## gaseous Nb(NtBu)(NEt2)⁺, rearranged, cation of: (tert-butylimido)(diethylamido)niobium
ωB97M-V//ωB97X-D3(BJ) results
ground state multiplicity M: 2

## gaseous OsOF2⁺, cation of: difluorooxoosmium
ωB97M-V//ωB97X-D3(BJ) results
ground state multiplicity M: 2

## gaseous ZrCl(NH2)⁺, cation of: amidochlorozirconium
ωB97M-V//ωB97X-D3(BJ) results
ground state multiplicity M: 2

## gaseous RuF2(CO)2⁺, cation of: dicarbonyldifluororuthenium
ωB97M-V//ωB97X-D3(BJ) results
ground state multiplicity M: 4